Calculated properties

SiO2(101) (α-cristobalite, 4.9 single silanols/nm²), band of the bend of OH bonded to B (mixed with the B-O stretch of OH bonded to B; one mode per cell) at the reacting site after the step B-O-H* + Hf(NMe2)4 → B-O-Hf(NMe2)3* + HNMe2 (earlier: BCl3 binds at O-H and loses Cl as HCl, then H2O replaces the grafted group's Cl with OH, releasing HCl (twice)), 1.6 nm² supercell; r2SCAN+rVV10 (remark: the product may have lower forms); share of the assigned vibration in the band: 31 %